Computed values

r2SCAN+rVV10 gives a free-standing (10-10) film of 6 cation layers cut from wurtzite (P63mc) ZnO (at -2% biaxial strain, bare) (remark: not checked against measurements) a xx component of the bulk stress tensor at equal strain (x along the 3.17 Å in-plane cell vector, positive for tension) of -3.35 GPa, an in-plane normal stress of the equally strained bulk transverse to the 3.17 Å lattice vector (positive in tension) of -3.77 GPa, a magnitude of the in-plane shearing stress parallel to the cell's 3.17 Å side in a bulk crystal under identical strain of 0.01 GPa, a surface stress σ_s parallel to the 3.17 Å side of the cell (+ tensile, − compressive) of -1.78 N/m, an in-plane surface stress normal to the 3.17 Å lattice vector (positive = tensile) of -1.11 N/m and a magnitude of the surface stress f_xy (x along the 3.17 Å cell edge) of 0.01 N/m. r²SCAN gives an In atom (neighbours O at 2.06, 2.09, 2.09, 2.14 and 2.29 Å; nearest metal Ga at 2.94 Å; 2.35 Å from the defect) at an O vacancy (charge +2; the missing O was bonded to 3 In; nearest metals In at 2.3 Å, In at 2.5 Å, In at 2.7 Å, Ga at 3.2 Å and Ga at 3.6 Å) in amorphous InGaZnO4 with a low mass density of 4.75 g cm⁻³ (remark: not checked against measurements; a learned potential made the glass; without the cell's charged background, about 0.2 eV higher per unit of positive charge; with the core hole its sign may differ) an initial-state indium 1s core-electron binding energy minus its mean value in the film without defects of 0.51 eV and an initial-state ΔBE(In 1s) vs. the same atom without the defect of 0.84 eV.